BiCuOSe (P4/nmm, No. 129) by r2SCAN shifted to the HSE06 gap with spin–orbit coupling → ordinary refractive index at 589 nm 3.58, refractive index along the c axis at 589 nm 3.92
Mg3V4(PO4)6 (P-1, No. 2) by r2SCAN+U shifted to the HSE06 gap → principal refractive index at 589 nm (43° from a) 1.74, n(589 nm) at 26° from c 1.78, 589 nm refractive index along an indicatrix axis inclined at 21° to b 1.79
CaMgSc4O8 (R3m, No. 160) by r2SCAN shifted to the HSE06 gap → ordinary refractive index at 589 nm 1.93, refractive index along the c axis at 589 nm 1.89
Cu6Zn3As4S12 (P1) by r2SCAN shifted to the HSE06 gap → principal refractive index at 589 nm (57° from a) 3.23, n(589 nm) at 27° from c 3.39, 589 nm refractive index along an indicatrix axis inclined at 22° to b 3.45
C19H12BrN (P-1, No. 2) by r2SCAN+rVV10 shifted to the HSE06 gap → principal refractive index at 589 nm (23° from a) 1.71, n(589 nm) at 34° from c 2.15, 589 nm refractive index along an indicatrix axis inclined at 53° to b 2.36
KTlPu2Cl8 (P2/m, No. 10) by r2SCAN+rVV10 shifted to the HSE06 gap → n(589 nm) at 36° from c 1.84, RI at 589 nm (along b) 1.85, principal refractive index at 589 nm (37° from a) 1.85
CoTi(PO4)2 (P1, No. 1) by r2SCAN+U shifted to the HSE06 gap → n(589 nm) at 51° from c 1.90, principal refractive index at 589 nm (56° from a) 1.91, 589 nm refractive index along an indicatrix axis inclined at 33° to b 1.94
Ba3Lu2UO9 (P-3m1, No. 164) by r2SCAN shifted to the HSE06 gap → ordinary refractive index at 589 nm 2.03, refractive index along the c axis at 589 nm 2.04
S8O (Pca21, No. 29) by r2SCAN+rVV10 shifted to the HSE06 gap → refractive index along the a axis at 589 nm 2.53, RI at 589 nm (along b) 2.58, refractive index along the c axis at 589 nm 2.18
Mn5Cr3O16 (Cm, No. 8) by r2SCAN+U shifted to the HSE06 gap → n(589 nm) at 32° from c 2.63, principal refractive index at 589 nm (32° from a) 2.83, RI at 589 nm (along b) 2.89
Tl2PmYSe4 (P2/m) by r2SCAN+rVV10 shifted to the HSE06 gap → RI at 589 nm (along b) 2.94, refractive index along the a axis at 589 nm 2.95, RI (λ = 589 nm, ⊥ ab plane) 3.04
C28H24N6NiO4S4 (P-1, No. 2) by r2SCAN+rVV10 shifted to the HSE06 gap → principal refractive index at 589 nm (46° from a) 1.42, 589 nm refractive index along an indicatrix axis inclined at 18° to b 2.28, n(589 nm) at 30° from c 2.38
YSc2PuO8 (Cmmm, No. 65) by r2SCAN shifted to the HSE06 gap → refractive index along the a axis at 589 nm 2.29, RI at 589 nm (along b) 2.45, refractive index along the c axis at 589 nm 2.46
CsTlNpSe3 (P21/m) by r2SCAN+rVV10 shifted to the HSE06 gap → principal refractive index at 589 nm (16° from a) 2.74, RI at 589 nm (along b) 3.20, n(589 nm) at 23° from c 3.32
La2MnO2Se2 (Cmc21, No. 36) by r2SCAN shifted to the HSE06 gap → refractive index along the a axis at 589 nm 2.57, RI at 589 nm (along b) 2.64, refractive index along the c axis at 589 nm 2.48
RaAl2O(BO3)2 (R32, No. 155) by r2SCAN shifted to the HSE06 gap → ordinary refractive index at 589 nm 1.57, refractive index along the c axis at 589 nm 1.52
In2S3 (Cc, No. 9) by r2SCAN+rVV10 shifted to the HSE06 gap → n(589 nm) nearly ⊥ bc 2.54, RI at 589 nm (along b) 2.56, n(589 nm) at 9° from c 2.64 [measured: In2S3 (γ, P-3m1): refractive index 2.84 (300 K, Sb-doped)]
ordered KTe0.5Se1.5 (P21/c, No. 14) by r2SCAN+rVV10 shifted to the HSE06 gap → n(589 nm) at 27° from c 2.34, RI at 589 nm (along b) 2.39, principal refractive index at 589 nm (12° from a) 2.58
BaAgP (P63/mmc, No. 194) by r2SCAN+rVV10 shifted to the HSE06 gap → ordinary refractive index at 589 nm 4.36, refractive index along the c axis at 589 nm 3.46
Gd3UO4Br4 (Amm2, No. 38) by r2SCAN+rVV10 shifted to the HSE06 gap → refractive index along the a axis at 589 nm 2.24, RI at 589 nm (along b) 2.33, refractive index along the c axis at 589 nm 2.11
LaAmCl6 (P-6, No. 174) by r2SCAN+rVV10 shifted to the HSE06 gap → ordinary refractive index at 589 nm 1.90, refractive index along the c axis at 589 nm 2.01
Am4Zr3TiO14 (R-3m, No. 166) by r2SCAN shifted to the HSE06 gap → ordinary refractive index at 589 nm 2.21, refractive index along the c axis at 589 nm 2.22
Ba5Si2N6 (P212121) by r2SCAN shifted to the HSE06 gap → refractive index along the a axis at 589 nm 2.55, RI at 589 nm (along b) 2.49, refractive index along the c axis at 589 nm 2.60
Ag3BiF6 (P21/c, No. 14) by r2SCAN shifted to the HSE06 gap → n(589 nm) at 8° from c 1.80, RI at 589 nm (along b) 1.82, n(589 nm) nearly ⊥ bc 1.83
NH4PbCl3 (R3, No. 146) by r2SCAN shifted to the HSE06 gap → ordinary refractive index at 589 nm 1.88, refractive index along the c axis at 589 nm 1.94
Rb2Ag2PuSe4 (C2/m, No. 12) by r2SCAN+rVV10 shifted to the HSE06 gap → RI at 589 nm (along b) 2.40, principal refractive index at 589 nm (8° from a) 2.42, principal refractive index at 589 nm (axis nearly normal to the ab plane) 2.53
GdAuO3 (Pbcm, No. 57) by r2SCAN shifted to the HSE06 gap → refractive index along the a axis at 589 nm 2.19, RI at 589 nm (along b) 2.33, refractive index along the c axis at 589 nm 2.54
TiBr2Cl (Amm2, No. 38) by r2SCAN+U+rVV10 shifted to the HSE06 gap → refractive index along the a axis at 589 nm 2.28, RI at 589 nm (along b) 2.04, refractive index along the c axis at 589 nm 2.09
KDyS2 (R-3m, No. 166) by r2SCAN+rVV10 shifted to the HSE06 gap → ordinary refractive index at 589 nm 2.29, refractive index along the c axis at 589 nm 2.16
RbSr2NpO6 (P21/c, No. 14) by r2SCAN shifted to the HSE06 gap → RI at 589 nm (along b) 1.94, principal refractive index at 589 nm (axis nearly normal to the ab plane) 1.95, principal refractive index at 589 nm (9° from a) 1.97
RbHg2MnCl8 (P-1, No. 2) by r2SCAN+U+rVV10 shifted to the HSE06 gap → n(589 nm) at 15° from c 1.94, index of refraction at 589 nm for light polarized almost perpendicular to the ac-plane 2.12, principal refractive index at 589 nm (24° from a) 2.19
CaAs2O6 (C2/c, No. 15) by r2SCAN shifted to the HSE06 gap → principal refractive index at 589 nm (21° from a) 1.80, RI at 589 nm (along b) 1.84, n(589 nm) at 23° from c 1.86 [measured: CaAs2O6 (P-31m): refractive index 1.635 (at 589 nm, greatest principal value)]